Relaxed structures from a DFT study of Si2H6 adsorbed on fluorinated β-Ga2O3(010), with 2.9 terminal F and 8.7 bridging F per nm²

They can include metastable forms and reference structures, such as a clean host or a free molecule. Learned potentials proposed many of the starting structures, and made any amorphous part.

A slab (F32Ga48H6O56Si2), relaxed in r2SCAN+rVV10 with the first 48 atoms held:
144
Lattice="11.595 0 0 -2.9132 11.8541 0 0 0 31" pbc="T T F"
F 0.421 1.846 5.002
F 6.207 1.847 5.006
F 2.45 10.017 5.001
F 8.243 10.016 5
F 1.438 5.93 5.186
F 7.235 5.929 5.186
F 4.337 5.929 5.371
F 10.134 5.93 5.371
Ga 0.072 5.023 6.224
Ga 5.868 5.022 6.224
Ga 2.802 6.839 6.224
Ga 8.6 6.838 6.224
F 1.545 0.019 6.572
F 7.342 0.02 6.572
Ga 1.179 1.976 6.566
Ga 6.975 1.976 6.567
O 1.456 3.825 6.609
F 4.438 3.794 6.647
O 7.253 3.825 6.608
F 10.237 3.793 6.646
O 1.418 8.035 6.608
O 7.216 8.034 6.609
F -1.565 8.067 6.646
F 4.232 8.066 6.645
Ga 1.692 9.885 6.566
Ga 7.489 9.884 6.566
F 1.327 11.842 6.574
F 7.125 11.844 6.573
O 0.003 5.939 7.832
O 2.871 5.923 7.832
O 5.801 5.938 7.832
O 8.669 5.922 7.832
O 2.711 2.022 7.922
O 8.508 2.022 7.923
Ga 2.882 4.02 7.894
Ga 8.68 4.019 7.893
Ga -0.009 7.841 7.893
Ga 5.79 7.84 7.894
O 0.161 9.838 7.921
O 5.959 9.839 7.92
Ga 4.268 1.071 8.055
Ga 10.066 1.071 8.054
O 0.104 1.823 8.086
O 5.9 1.823 8.087
O 2.77 10.037 8.085
O 8.567 10.038 8.085
Ga -1.396 10.79 8.053
Ga 4.402 10.79 8.053
Ga 5.765 4.846 9.317
Ga -0.034 4.853 9.326
Ga 2.907 7.015 9.319
Ga 8.708 7.01 9.324
O 4.158 3.969 9.372
O 9.956 3.972 9.376
O -1.283 7.893 9.376
O 4.512 7.894 9.373
O 1.539 3.85 9.47
O 7.336 3.845 9.469
O 1.337 8.019 9.472
O 7.133 8.009 9.468
O 4.264 0.07 9.604
O 10.066 0.058 9.586
Ga 1.344 1.857 9.56
Ga 7.137 1.855 9.56
Ga 1.531 10.012 9.566
Ga 7.331 10 9.559
O -1.393 11.8 9.585
O 4.412 11.797 9.585
Ga 2.984 4.078 10.884
Ga 8.785 4.074 10.896
O 0.064 5.876 10.866
O 5.859 5.869 10.858
O 2.812 5.993 10.86
O 8.603 5.988 10.864
Ga -0.109 7.792 10.896
Ga 5.687 7.78 10.888
O 2.793 2.084 10.992
O 8.595 2.08 10.979
O 0.085 9.785 10.99
O 5.885 9.769 10.983
Ga 10.165 1.079 11.126
O 0.172 1.966 11.076
O 5.972 1.952 11.079
O 2.695 9.922 11.089
O 8.504 9.891 11.076
Ga -1.49 10.779 11.126
Ga 4.314 10.775 11.126
Ga 4.365 1.075 11.168
O 4.221 4.109 12.364
O 10.008 4.124 12.381
Ga 5.86 4.845 12.382
Ga 0.044 4.87 12.404
Ga 2.811 7.014 12.386
Ga 8.614 6.984 12.405
O -1.352 7.74 12.373
O 4.451 7.747 12.368
O 1.607 3.926 12.52
O 7.42 3.906 12.509
O 7.06 7.941 12.534
O 1.256 7.959 12.525
O 1.461 0.012 12.615
O 7.287 0.002 12.613
Ga 1.448 1.915 12.556
Ga 7.259 1.902 12.55
Ga 7.23 9.942 12.555
Ga 1.433 9.971 12.583
O 7.224 11.844 12.616
O 4.331 0.025 12.699
F -0.101 2.14 13.8
F 5.717 2.136 13.777
O 8.678 2.102 13.847
O 0 9.748 13.848
F 2.996 9.697 13.791
O 5.813 9.741 13.849
F 8.782 9.714 13.808
O 2.845 2.135 13.861
Ga 3.115 3.977 13.857
Ga 8.925 3.953 13.908
F 2.786 5.932 13.872
F 5.877 5.928 13.863
F 8.57 5.914 13.901
F 0.106 5.955 13.884
Ga -0.27 7.904 13.884
Ga 5.539 7.894 13.877
Ga 10.072 0.912 14.22
Ga -1.389 10.946 14.219
Ga 4.443 10.941 14.223
Ga 4.255 0.966 14.322
F 11.592 0.003 15.079
F 3.01 11.813 15.1
H 7.072 3.865 15.231
F -0.078 11.839 15.28
F 5.836 11.85 15.271
F 9.849 4.085 15.394
F 3.886 4.179 15.435
F 4.871 7.73 15.483
F -1.018 7.765 15.458
H 4.436 1.755 15.935
Si 6.661 4.024 16.659
H 6.098 5.377 16.847
Si 5.081 2.366 17.173
H 7.856 3.806 17.506
H 5.675 1.178 17.83
H 3.915 2.845 17.943

A slab (F32Ga48H6O56Si2), relaxed in r2SCAN+rVV10 with the first 48 atoms held:
144
Lattice="11.595 0 0 -2.9132 11.8541 0 0 0 31" pbc="T T F"
F 0.421 1.846 5.002
F 6.207 1.847 5.006
F 2.45 10.017 5.001
F 8.243 10.016 5
F 1.438 5.93 5.186
F 7.235 5.929 5.186
F 4.337 5.929 5.371
F 10.134 5.93 5.371
Ga 0.072 5.023 6.224
Ga 5.868 5.022 6.224
Ga 2.802 6.839 6.224
Ga 8.6 6.838 6.224
F 1.545 0.019 6.572
F 7.342 0.02 6.572
Ga 1.179 1.976 6.566
Ga 6.975 1.976 6.567
O 1.456 3.825 6.609
F 4.438 3.794 6.647
O 7.253 3.825 6.608
F 10.237 3.793 6.646
O 1.418 8.035 6.608
O 7.216 8.034 6.609
F -1.565 8.067 6.646
F 4.232 8.066 6.645
Ga 1.692 9.885 6.566
Ga 7.489 9.884 6.566
F 1.327 11.842 6.574
F 7.125 11.844 6.573
O 0.003 5.939 7.832
O 2.871 5.923 7.832
O 5.801 5.938 7.832
O 8.669 5.922 7.832
O 2.711 2.022 7.922
O 8.508 2.022 7.923
Ga 2.882 4.02 7.894
Ga 8.68 4.019 7.893
Ga -0.009 7.841 7.893
Ga 5.79 7.84 7.894
O 0.161 9.838 7.921
O 5.959 9.839 7.92
Ga 4.268 1.071 8.055
Ga 10.066 1.071 8.054
O 0.104 1.823 8.086
O 5.9 1.823 8.087
O 2.77 10.037 8.085
O 8.567 10.038 8.085
Ga -1.396 10.79 8.053
Ga 4.402 10.79 8.053
Ga 5.766 4.847 9.32
Ga -0.037 4.85 9.323
Ga 2.907 7.01 9.324
Ga 8.705 7.012 9.32
O 4.158 3.971 9.375
O 9.956 3.964 9.375
O -1.285 7.891 9.372
O 4.513 7.89 9.37
O 7.334 3.84 9.472
O 1.538 3.853 9.469
O 1.336 8.015 9.471
O 7.132 8.013 9.467
O 4.261 0.062 9.588
O 10.062 0.06 9.584
Ga 7.14 1.848 9.566
Ga 1.343 1.861 9.559
Ga 1.537 10.005 9.564
Ga 7.326 10.004 9.559
O -1.392 11.803 9.586
O 4.404 11.79 9.602
Ga 2.984 4.086 10.89
Ga 8.782 4.066 10.893
O 0.062 5.874 10.864
O 5.864 5.868 10.862
O 2.805 5.997 10.87
O 8.607 5.98 10.854
Ga -0.11 7.788 10.888
Ga 5.682 7.784 10.886
O 2.791 2.092 10.983
O 8.587 2.076 10.991
O 0.081 9.778 10.983
O 5.877 9.781 10.988
Ga 4.359 1.082 11.13
Ga 10.163 1.082 11.123
O 5.977 1.938 11.091
O 0.17 1.968 11.076
O 2.7 9.907 11.086
O 8.5 9.898 11.073
Ga -1.492 10.78 11.125
Ga 4.306 10.787 11.169
O 4.22 4.12 12.368
O 10.021 4.118 12.373
Ga 0.057 4.872 12.401
Ga 5.858 4.855 12.393
Ga 2.816 7.013 12.407
Ga 8.611 6.993 12.382
O 4.453 7.747 12.361
O -1.358 7.752 12.357
O 1.609 3.913 12.529
O 7.413 3.907 12.53
O 7.055 7.941 12.503
O 1.248 7.95 12.533
Ga 7.219 9.945 12.548
O 1.456 0.018 12.614
O 4.304 0.003 12.621
Ga 1.449 1.919 12.552
Ga 7.241 1.889 12.582
Ga 1.419 9.955 12.562
O 7.217 11.849 12.613
O 4.344 11.836 12.699
O 8.674 2.112 13.846
F -0.107 2.154 13.811
F 5.68 2.167 13.791
F 2.942 9.732 13.803
F 8.778 9.724 13.793
O 2.863 2.119 13.851
Ga 3.141 3.966 13.882
Ga 8.931 3.96 13.88
F 2.748 5.906 13.87
F 5.891 5.934 13.887
F 8.576 5.924 13.872
F 0.065 5.954 13.889
Ga -0.293 7.91 13.878
Ga 5.55 7.882 13.877
O 5.82 9.732 13.857
O -0.008 9.752 13.851
Ga 4.244 0.924 14.229
Ga 10.07 0.923 14.21
Ga -1.387 10.957 14.22
Ga 4.408 10.896 14.326
F 0.018 0.011 15.076
F 5.704 0.059 15.105
F 2.861 0.012 15.27
F 8.789 0.017 15.281
F 4.468 7.698 15.276
F -1.101 7.787 15.43
H 7.098 7.831 15.389
F 3.887 4.11 15.456
F 9.628 4.114 15.475
H 4.218 10.136 15.986
H 8.095 9.709 16.522
Si 7.088 8.636 16.658
Si 4.974 9.523 17.167
H 7.46 7.7 17.745
H 4.012 8.574 17.756
H 5.13 10.702 18.057

A slab (F32Ga48H6O56Si2), relaxed in r2SCAN+rVV10 with the first 48 atoms held:
144
Lattice="11.595 0 0 -2.9132 11.8541 0 0 0 31" pbc="T T F"
F 0.421 1.846 5.002
F 6.207 1.847 5.006
F 2.45 10.017 5.001
F 8.243 10.016 5
F 1.438 5.93 5.186
F 7.235 5.929 5.186
F 4.337 5.929 5.371
F 10.134 5.93 5.371
Ga 0.072 5.023 6.224
Ga 5.868 5.022 6.224
Ga 2.802 6.839 6.224
Ga 8.6 6.838 6.224
F 1.545 0.019 6.572
F 7.342 0.02 6.572
Ga 1.179 1.976 6.566
Ga 6.975 1.976 6.567
O 1.456 3.825 6.609
F 4.438 3.794 6.647
O 7.253 3.825 6.608
F 10.237 3.793 6.646
O 1.418 8.035 6.608
O 7.216 8.034 6.609
F -1.565 8.067 6.646
F 4.232 8.066 6.645
Ga 1.692 9.885 6.566
Ga 7.489 9.884 6.566
F 1.327 11.842 6.574
F 7.125 11.844 6.573
O 0.003 5.939 7.832
O 2.871 5.923 7.832
O 5.801 5.938 7.832
O 8.669 5.922 7.832
O 2.711 2.022 7.922
O 8.508 2.022 7.923
Ga 2.882 4.02 7.894
Ga 8.68 4.019 7.893
Ga -0.009 7.841 7.893
Ga 5.79 7.84 7.894
O 0.161 9.838 7.921
O 5.959 9.839 7.92
Ga 4.268 1.071 8.055
Ga 10.066 1.071 8.054
O 0.104 1.823 8.086
O 5.9 1.823 8.087
O 2.77 10.037 8.085
O 8.567 10.038 8.085
Ga -1.396 10.79 8.053
Ga 4.402 10.79 8.053
Ga -0.032 4.846 9.317
Ga 5.763 4.853 9.326
Ga 2.911 7.011 9.324
Ga 8.704 7.014 9.318
O 4.158 3.973 9.376
O 9.956 3.969 9.371
O -1.286 7.895 9.374
O 4.515 7.893 9.376
O 1.538 3.845 9.469
O 7.337 3.849 9.47
O 1.335 8.009 9.468
O 7.135 8.019 9.472
O 4.268 0.057 9.587
O 10.062 0.071 9.603
Ga 1.34 1.855 9.56
Ga 7.142 1.857 9.561
Ga 1.533 10 9.559
Ga 7.328 10.012 9.566
O -1.385 11.797 9.585
O 4.405 11.8 9.585
Ga 2.987 4.074 10.896
Ga 8.782 4.078 10.883
O 0.062 5.869 10.857
O 5.862 5.876 10.866
O 2.806 5.988 10.864
O 8.61 5.993 10.86
Ga -0.111 7.78 10.887
Ga 5.688 7.792 10.896
O 2.797 2.08 10.978
O 8.59 2.084 10.992
O 0.087 9.769 10.984
O 5.882 9.785 10.99
Ga 4.368 1.079 11.127
O 0.174 1.952 11.079
O 5.969 1.966 11.077
O 2.706 9.89 11.077
O 8.493 9.922 11.089
Ga -1.483 10.776 11.125
Ga 4.308 10.778 11.126
Ga 10.162 1.074 11.168
O 4.211 4.124 12.38
O 10.018 4.109 12.364
Ga 0.062 4.844 12.38
Ga 5.841 4.87 12.404
Ga 2.817 6.983 12.405
Ga 8.609 7.014 12.386
O -1.346 7.747 12.369
O 4.445 7.74 12.373
Ga 1.462 1.903 12.549
O 1.623 3.906 12.507
O 7.404 3.926 12.52
O 1.263 7.941 12.535
O 7.054 7.959 12.525
O 1.49 0.003 12.613
O 7.259 0.011 12.615
Ga 7.246 1.915 12.556
Ga 1.433 9.942 12.555
Ga 7.231 9.971 12.583
O 1.427 11.844 12.617
O 10.129 0.025 12.699
F -0.08 2.136 13.777
O 2.881 2.102 13.845
F 5.697 2.14 13.8
F 2.985 9.714 13.809
O 5.798 9.748 13.849
F 8.794 9.697 13.791
O 8.643 2.135 13.86
Ga 3.129 3.952 13.909
Ga 8.912 3.977 13.857
F 0.081 5.927 13.862
F 2.774 5.913 13.901
F 8.581 5.932 13.872
F 5.904 5.955 13.884
Ga -0.257 7.893 13.878
Ga 5.528 7.904 13.885
O 0.016 9.741 13.85
Ga 4.276 0.912 14.221
Ga -1.354 10.941 14.222
Ga 4.409 10.945 14.219
Ga 10.052 0.966 14.322
F 5.795 0.003 15.08
F -2.787 11.812 15.1
H 1.273 3.87 15.234
F 5.718 11.84 15.281
F 0.039 11.851 15.271
F 4.057 4.081 15.393
F 9.679 4.178 15.436
F -0.922 7.727 15.485
F 4.779 7.764 15.458
H 10.232 1.753 15.936
Si 0.852 4.029 16.659
H 0.274 5.375 16.84
Si 10.887 2.354 17.175
H 2.044 3.825 17.513
H -0.103 1.166 17.823
H 9.725 2.822 17.96

A slab (F32Ga48H6O56Si2), relaxed in r2SCAN+rVV10 with the first 48 atoms held:
144
Lattice="11.595 0 0 -2.9132 11.8541 0 0 0 31" pbc="T T F"
F 0.421 1.846 5.002
F 6.207 1.847 5.006
F 2.45 10.017 5.001
F 8.243 10.016 5
F 1.438 5.93 5.186
F 7.235 5.929 5.186
F 4.337 5.929 5.371
F 10.134 5.93 5.371
Ga 0.072 5.023 6.224
Ga 5.868 5.022 6.224
Ga 2.802 6.839 6.224
Ga 8.6 6.838 6.224
F 1.545 0.019 6.572
F 7.342 0.02 6.572
Ga 1.179 1.976 6.566
Ga 6.975 1.976 6.567
O 1.456 3.825 6.609
F 4.438 3.794 6.647
O 7.253 3.825 6.608
F 10.237 3.793 6.646
O 1.418 8.035 6.608
O 7.216 8.034 6.609
F -1.565 8.067 6.646
F 4.232 8.066 6.645
Ga 1.692 9.885 6.566
Ga 7.489 9.884 6.566
F 1.327 11.842 6.574
F 7.125 11.844 6.573
O 0.003 5.939 7.832
O 2.871 5.923 7.832
O 5.801 5.938 7.832
O 8.669 5.922 7.832
O 2.711 2.022 7.922
O 8.508 2.022 7.923
Ga 2.882 4.02 7.894
Ga 8.68 4.019 7.893
Ga -0.009 7.841 7.893
Ga 5.79 7.84 7.894
O 0.161 9.838 7.921
O 5.959 9.839 7.92
Ga 4.268 1.071 8.055
Ga 10.066 1.071 8.054
O 0.104 1.823 8.086
O 5.9 1.823 8.087
O 2.77 10.037 8.085
O 8.567 10.038 8.085
Ga -1.396 10.79 8.053
Ga 4.402 10.79 8.053
Ga -0.038 4.843 9.32
Ga 5.77 4.845 9.322
Ga 2.93 7.017 9.316
Ga 8.711 7.002 9.339
O 4.159 3.976 9.369
O 9.949 3.961 9.383
O -1.277 7.887 9.384
O 4.528 7.914 9.38
Ga 7.154 1.863 9.514
O 1.537 3.842 9.468
O 7.345 3.842 9.466
O 1.346 8.004 9.467
O 7.152 8.037 9.485
O 4.247 0.036 9.574
O 10.066 0.098 9.634
Ga 1.332 1.853 9.56
Ga 1.532 9.989 9.555
Ga 7.335 10.036 9.575
O -1.386 11.795 9.584
O 4.417 11.813 9.568
O 5.877 5.896 10.844
O 2.835 5.99 10.848
Ga 2.992 4.077 10.887
Ga 8.794 4.075 10.929
O 0.057 5.842 10.874
O 8.619 5.993 10.893
Ga -0.087 7.76 10.895
Ga 5.72 7.813 10.897
O 5.876 1.959 10.956
O 2.795 2.072 10.966
O 8.574 2.054 11.034
O 0.109 9.767 10.99
O 5.901 9.819 11.018
Ga 4.315 1.017 11.136
O 0.195 1.935 11.098
O 2.725 9.922 11.065
O 8.484 9.984 11.11
Ga -1.461 10.769 11.122
Ga 4.325 10.806 11.11
Ga 10.177 1.083 11.236
Ga 7.069 1.955 12.377
O 7.374 3.852 12.432
O 10.004 4 12.409
O 4.239 4.127 12.368
Ga 0.028 4.774 12.38
Ga 5.865 4.892 12.377
Ga 2.859 6.987 12.383
Ga 8.637 7.005 12.437
O -1.319 7.752 12.37
O 4.487 7.753 12.373
Ga 1.526 1.879 12.54
O 1.647 3.915 12.498
O 1.298 7.923 12.499
O 7.087 7.985 12.546
O 7.31 0.098 12.572
Ga 1.483 9.944 12.561
Ga 7.265 10.025 12.621
O -1.364 11.824 12.625
O 4.391 0.008 12.678
O 10.187 0.124 12.849
F 3.068 9.712 13.73
F 0.101 2.129 13.809
O 2.937 2.111 13.816
F 5.796 2.144 13.795
F 8.842 9.69 13.768
Ga 3.128 3.967 13.86
F 0.108 5.877 13.86
F 2.807 5.933 13.877
F 5.944 5.947 13.864
F 8.661 5.92 13.904
Ga -0.201 7.834 13.863
Ga 5.579 7.934 13.878
O 0.117 9.676 13.868
O 5.843 9.8 13.886
Ga 8.877 3.848 14.068
Ga -1.236 10.861 14.207
Ga 4.449 11.003 14.176
Ga 4.318 0.947 14.327
Ga 10.447 0.885 14.58
F 8.558 0.287 15.062
F 2.962 11.79 15.073
F -2.591 11.659 15.217
F 0.077 11.787 15.27
F -0.939 7.708 15.443
F 3.764 4.159 15.486
F 4.883 7.756 15.466
H 4.622 1.801 15.928
O 10.364 1.854 16.068
H 2.49 2.277 17.006
H 8.036 2.354 17.049
Si 3.919 2.041 17.26
Si 9.382 1.815 17.354
H 9.305 0.462 17.947
H 4.653 3.167 17.86
H 4.146 0.777 17.992
F 10.019 2.777 18.449
